DFT results

compound	space group	case	theory	remark	result	lab value
SrPd2Bi2	No. 2	neutral Sr vacancy, cell size N_atoms = 30	r2SCAN	-	mean outward NN displacement Δr around the defect -0.004 angstrom; maximum change in position of a host atom 0.118 angstrom	-
Sc2AgAl2	P4/mbm	neutral Ag-on-Sc antisite, 30-atom cell, from the pure elements	r2SCAN	-	defect formation enthalpy ΔHf 1.36 eV	-
LaY2Pd9	No. 123	Lu-on-Y substitution, substitution level 1/4	PBEsol	-	density of states within about 0.4 eV of the Fermi energy 0.555 states/eV per atom	-
TiIrGe	No. 187	-	HSE06	doubtful: it includes the strain energy of another functional's geometry	formation enthalpy -0.83 eV atom⁻¹	-
PtGaGe	No. 216	neutral Ge-on-Pt antisite, supercell size: 24 atoms, reference: pure elements	PBEsol	doubtful	defect formation enthalpy ΔHf 1.98 eV	-
Ti3RuZn2	No. 123	(101) surface, film 8.8 angstroms in thickness	WC	-	electron work function 3.84 eV	-
Ti3In2	No. 166	(10-11) surface, film 7.8 angstroms in thickness	PBEsol	-	calculated band-gap energy 0.00 eV	-
Hg2Zn3Se5	No. 8	neutral Se-on-Hg antisite (site 2 of 2), supercell size: 30 atoms, reference: pure elements	rev-vdW-DF2	doubtful: it includes the strain energy of another functional's geometry	defect formation enthalpy ΔHf 1.32 eV	-
Mn4Fe3Ni5	No. 8	Pd-on-Ni substitution (site 5 of 5), substitution level 1/15	r2SCAN	not the ground state	energy of substitution -0.02 eV	-
Ca3Mg7Ag4	No. 12	neutral native Mg interstitial, cell size N_atoms = 42	r2SCAN	-	density of states within about 0.4 eV of the Fermi energy 0.493 states/eV per atom	-
L12 NbRu3	-	(311) surface, film 5.8 angstroms in thickness	HSE06	-	calculated band-gap energy 0.00 eV	bulk NbRu3 (phase not stated): band gap 0 eV (a metal, no gap)
Hf3Zr2S6Se4	No. 156	neutral O interstitial defect, supercell size: 45 atoms, reference: pure elements	LDA	doubtful: it includes the strain energy of another functional's geometry	defect formation enthalpy ΔHf -2.42 eV	-
Ag3NO3Se	No. 161	Sn-on-Ag substitution, substitution level 1/12	HSE06	-	energy of substitution 0.65 eV	-
Ir3RhAl4	No. 139	-	SG4	-	density of states within about 0.4 eV of the Fermi energy 0.329 states/eV per atom	-
HfZrTiTe4Se2	Cm	-	r2SCAN+D3(BJ)	-	mass per unit volume 6.500 g cm⁻³; average nearest-neighbor distance 2.707 angstrom; unit-cell parameter a 14.49 angstrom; length of lattice vector b 3.834 angstrom; c-axis lattice parameter 9.590 angstrom; angle between the a and c axes of the conventional cell 109.0 deg	-
BaScCuSe3	No. 11	(010) surface, film 6.0 angstroms in thickness	PBEsol	-	calculated minimum direct band gap 0.790 eV	-
AuCoS2	No. 166	Rh-on-Co substitution, substitution level 1/7	MN15	-	calculated maximum gap around the Fermi energy 2.708 eV; calculated energy gap between occupied and unoccupied states 2.708 eV	-
Co2PtNi	No. 123	neutral C interstitial defect, supercell size: 32 atoms, reference: pure elements	PBEsol	-	defect formation enthalpy ΔHf 0.55 eV	-
BaYAgSSe2	No. 63	-	MS0	-	electron band mass 0.62 mₑ	-
NbCo3Al2	No. 123	Cd-on-Al substitution, substitution level 1/8	AM05	doubtful: it includes the strain energy of another functional's geometry	energy of substitution 2.68 eV	-
ScAgZnAl	No. 216	(110) surface, film 4.5 angstroms in thickness	optPBE-vdW	-	electron work function 4.28 eV	-
InSnBi	No. 107	(100) surface, film 3.6 angstroms in thickness	SOGGA	doubtful: it includes the strain energy of another functional's geometry	specific surface energy 0.52 J/m^2	-
La3Ga4	No. 71	-	PBEsol	-	mean atomic volume 25.2 Å3/atom	-
Ga6Te3SeS2	No. 8	-	rVV10	-	softest optical mode frequency at q = 0 (negative if unstable) 43.45 cm⁻¹	-